DFT results

Compound  Space group  Case  Functional  Germanium-73 quadrupole coupling constant (QCC) [MHz]  η_Q  net spin within the atom's Voronoi cell [electrons]  PAW-sphere p spin population of the atom [electrons]  Atomic d spin population ρ_d (PAW sphere) [electrons]
α-quartz GeO2  P3121  Hf on Ge's site next to a vacancy of Ge, charge -1, spin 1/2, about C1 symmetry, nucleus: Ge with 4 O at 1.70 to 1.78 Å, 4.01 Å from the atom with the most spin  HSE06  43.5  0.52  0.001  0.001  0.001